| Compound | Case | Functional | Remark | Result |
|---|---|---|---|---|
| CH₃O adsorbed on the Ir(111) surface with 1.9 preadsorbed Cp ligands per nm² | surface cell area 1.61 nm² | rev-vdW-DF2 | this method missed its lab check on clean surfaces; the layer has a lower arrangement that the search missed | formation energy (against CH4(g), H2O(g) and H2(g)) 1.08 eV |
| CH2CCHCC adsorbed on Al/Cu-terminated η2-CuAl(001) (axes b < c < a) | - | optB88-vdW//rev-vdW-DF2 | the same calculation in rev-vdW-DF2 missed its lab check | formation energy (against CH4(g) and H2(g)) 6.39 eV |
| CHCHCCHC adsorbed on Mo/Si-terminated tetragonal MoSi2(110) | - | rev-vdW-DF2 | this method missed its lab check | formation energy (against CH4(g) and H2(g)) 5.32 eV |
| Co/Si-terminated CoSi₂(110) with adsorbed CH₂C(C)NCCHN | - | optB88-vdW//rev-vdW-DF2 | the same calculation in rev-vdW-DF2 missed its lab check | formation energy (against CH4(g), NH3(g) and H2(g)) 7.51 eV |